First-principles data

With MACE-MPA-0 (machine-learned potential), we obtain for tetragonal ZrPd5Ag2 (space group I4/mmm) a volume of 17 Å³/atom. Calculations on monoclinic In3Ga2AlP6 (space group Pm) (+2.25% shear, axes [010] and [100]) with GGA-PBEsol yield a mean electron mass of 0.10 m_e. Calculations on PdSn4 (space group Ccce) (+3% biaxial strain in the (001) plane, other dimensions held) with GGA-PBEsol yield a mean in-plane stress, positive in tension of 3.795 GPa. With r²SCAN, we obtain for monoclinic Hf2NbVO8F2 (space group Cm) (remark: doubtful) a mean electron mass of 1.79 m_e. With HSE, we obtain for TiRu6Ge6 (space group P6/mmm) (on the lattice of TiCo6Ge6) a calculated band gap of 0.0 eV. Calculations on tetragonal ScTaN2O (space group P4mm) with DFT-LDA yield a lowest optical phonon at the zone centre (negative if imaginary) of 77.91 cm⁻¹. With r²SCAN+rVV10, we obtain for hexagonal HfSSe (space group P63mc) a lattice constant a of 3.687 Å, a lattice constant c of 12.22 Å, a density of 6.683 g/cm³, a mean distance to the nearest neighbour of 2.580 Å, a shortest distance from Se to its first shell of neighbours of 2.666 Å and a longest distance from Se to its first shell of neighbours of 2.666 Å. With MACE-MPA-0 (machine-learned potential), we obtain for Lu2Nb2O7 (space group Fd-3m) a volume of 12 Å³/atom. With r²SCAN, we obtain for Ag4Fe2Sn2Se7S (space group Pm) (at 4 GPa) a lattice constant a of 6.762 Å, a lattice constant b of 7.967 Å, a lattice constant c of 7.164 Å, a density of 5.875 g/cm³, a mean distance to the nearest neighbour of 2.412 Å and a shortest distance from S to its first shell of neighbours of 2.273 Å. With HSE, we obtain for orthorhombic TaRh2B4 (space group Immm) an energy of formation of -0.7 eV/atom. Calculations on trigonal V5S2Se4Te4 (space group P3m1) (keeping the Sn5S2Se4Te4 lattice) with rev-vdW-DF2 yield a density of states within about 0.4 eV of the Fermi level of 1.029 states/eV per atom, a spin polarisation near the Fermi level of 72.34 % and a largest spin moment on one atom of 1.625 μB. With TPSS, we obtain for tetragonal Sc4In3N7 (space group I4/mmm) (I4/mmm site ordering, fraction of unlike pairs = 19%) (remark: doubtful: it includes the strain energy of another functional's geometry) an energy relative to the I4mm order of -17.31 meV/atom. With r²SCAN, we obtain for orthorhombic Ru4Cu3Ag2 (space group Imm2) (at 6 gigapascals) a density of states within about 0.2 eV of the Fermi level of 0.869 states/eV per atom. With GFN1-xTB (tight binding), we obtain for TiS2 (space group P63/mmc) (remark: doubtful: it relaxed to a cell whose proportions differ from the given one's by over 8%) a density of states within about 0.2 eV of the Fermi level of 1.321 states/eV per atom. With HSE06+D3(BJ), we obtain for β-tetrathiafulvalene (C6H4S4) (at 1.5 gigapascals) a lowest optical phonon at the zone centre (negative if imaginary) of 32.02 cm⁻¹. Calculations on YPd2Tl3 (space group P6/mmm) with HSE yield an energy of formation of -0.3 eV/atom. Calculations on TiAl3-type Pd3In with MS2 yield a density of states within about 0.2 eV of the Fermi level of 0.448 states/eV per atom and a mean Fermi velocity of 5.848 10⁵ m/s. With HSE, we obtain for a sheet of Re2MoS6 a calculated band gap of 0.0 eV. Calculations on cubic CaLaSn4 (space group F-43m) with PBEsol+D3(BJ) yield a calculated band gap of 0.0 eV. With GGA-PBEsol, we obtain for trigonal In2GaAlN4 (space group P3m1) a bulk modulus of 158 GPa. Calculations on triclinic AlPS2Se2 (space group P1) with PBEsol+D3(BJ) yield a mean electron mass of 0.83 m_e. Calculations on CuNiO2 (space group R-3m) with r²SCAN yield a volume of 10 Å³/atom. With optPBE-vdW, we obtain for monoclinic Ba3Ag2P4 (space group C2/m) (remark: doubtful) a density of states within about 0.2 eV of the Fermi level of 0.344 states/eV per atom. With PBEsol+DMFT, we obtain for monoclinic PdTlSe (space group C2/m) a largest lasting moment of a d shell in the paramagnet of 0.000 μB, a largest instantaneous moment of a d shell of 0.846 μB and a mass enhancement of the quasiparticles of 1.008.